Computed values

Q: What does r2SCAN+rVV10 give for AlMe3 adsorbed on fluorinated wurtzite ZnO(0001), with 5.6 bridging F per nm² (coverage 0.92 per nm², reacted: split into AlC2H6 (on F and Zn) and CH3 (on Zn), 1 Al-C bond opened) (remark: not checked against measurements; the slab has an unscreened polarization field; counts from the monomer, though the vapour can be largely dimers; other products may be lower)?
A: The E_ads for reactive adsorption from the gas phase (negative if exothermic) is -3.16 eV.

Task: estimate the r2SCAN+rVV10 result for the reaction SiH3CH3(g) → SiH2CH3* + H* (dissociative adsorption) at two top atoms that surface each other across a trough (bare Si and bare Si) on Si(110) with H termination away from the reaction site (1.25 nm² surface cell) (remark: this method missed its lab check on barriers).
Answer: transition-state energy relative to the adsorbed state 0.05 eV, transition-state energy relative to the separated reactants -0.20 eV, reverse activation energy 2.21 eV and overall kinetic barrier (largest cumulative energy climb between any state and a later one) 0.05 eV

Task: estimate the rev-vdW-DF2 result for the fragmentation of the adsorbed aluminum amidinate Al(Me-amd)(C2H5)2 into adsorbed Al(Me-amd)(C2H5) and adsorbed C2H5 on NiAl(110) terminated by a plane of aluminum and nickel atoms (Me-amd: N,N'-dimethylacetamidinate) (remark: this method missed its lab check).
Answer: transition-state energy relative to the adsorbed reactant 0.23 eV and TS energy vs. gas-phase reactant -1.24 eV

Task: estimate the rev-vdW-DF2 result for rhodium (211) substrate carrying an adsorbed layer of atomic nitrogen (surface cell area 1.07 nm²) (remark: the surface itself rearranges; lies above a mixture of thinner and denser layers in rev-vdW-DF2).
Answer: average formation energy per adsorbate at a coverage of 11.2 nm⁻², relative to gas-phase N2 0.17 eV